{"compound": "amorphous Al0.9Ca0.1O1.45 on a GaN substrate", "method": "DFT (r2SCAN)", "remark": "a learned potential made the glass", "density of the insulating layer [g/cm³]": 2.934, "optical permittivity of the dielectric": 2.705}
{"compound": "amorphous Nb0.9Si0.1O2.45 on a 1L-MoS2 substrate", "method": "DFT (r2SCAN)", "remark": "a learned potential made the glass; this method failed its lab check", "density of the insulating layer [g/cm³]": 3.742, "optical permittivity of the dielectric": 3.997}
{"compound": "amorphous Sc0.9Ta0.1O1.6 on 4H-SiC", "method": "DFT (r2SCAN)", "remark": "a learned potential made the glass", "density of the insulating layer [g/cm³]": 4.354, "optical permittivity of the dielectric": 4.284}
{"compound": "amorphous Al0.8Sc0.2O1.5 on a 4H-SiC substrate", "method": "DFT (r2SCAN)", "remark": "a learned potential made the glass", "density of the insulating layer [g/cm³]": 3.161, "optical permittivity of the dielectric": 3.013}
{"compound": "amorphous Ti0.9Y0.1O1.95 on a 4H-SiC substrate", "method": "DFT (r2SCAN)", "remark": "a learned potential made the glass", "density of the insulating layer [g/cm³]": 3.487, "optical permittivity of the dielectric": 4.427}
{"compound": "amorphous Al0.7Ta0.3O1.54N0.17 on 4H-SiC", "method": "DFT (r2SCAN)", "remark": "a learned potential made the glass", "density of the insulating layer [g/cm³]": 4.768, "optical permittivity of the dielectric": 3.264}
{"compound": "amorphous Sc0.9Ga0.1O1.5 on 4H-SiC", "method": "DFT (r2SCAN)", "remark": "a learned potential made the glass", "density of the insulating layer [g/cm³]": 3.797, "optical permittivity of the dielectric": 4.108}